According to DFT-r2SCAN, Mn2Fe3PtNi4 in P4mm has a density of states within about 0.2 eV of the Fermi level of 0.656 states/eV per atom, a spin polarisation near the Fermi level of -55.76 % and a largest spin moment on one atom of 3.784 μB.